Simulation summary

α-cristobalite SiO2(101) with 4.9 single silanols per nm², band of the antisymmetric C-H stretch of CH3 bonded to N (the higher in wavenumber of 2 such; 5 modes per cell) at the reacting site after the step Mg-O-H* + Hf(NMe2)4 → Mg-O-Hf(NMe2)3* + HNMe2 (earlier: MgCp2 binds at O-H and loses Cp as CpH, then H2O replaces the grafted group's Cp with OH, releasing CpH), 1.6 nm² cell / r2SCAN+rVV10 (remark: not checked against measurements; the product may have lower forms) / infrared intensity (per cell, field normal to the surface): 27 km/mol
orthorhombic hafnium(IV) oxide in Pca2_1, #29, hydrogen–titanium defect pair (H(i)–Ti(Hf)), charge -3, C1 symmetry, local vibrational mode: the 3rd highest of 3 / r²SCAN / harmonic wavenumber: 1086 cm-1